- α-aluminium oxide (space group R-3c, no. 167), Ga–Cu complex (Ga_Al–Cu_i), charge 0, spin 1/2, about C3 symmetry, nucleus: Al with 6 O at 1.84 to 1.99 Å, 3.35 Å from the atom with the most spin, mean of 3 alike: PBEsol on HSE06 geometries (remark: this charge is never the stable one; the isotropic part lacks core polarization) ²⁷Al isotropic hyperfine coupling constant 7.85 MHz, ²⁷Al anisotropic hyperfine constant b (A∥ = a + 2b) 0.33 MHz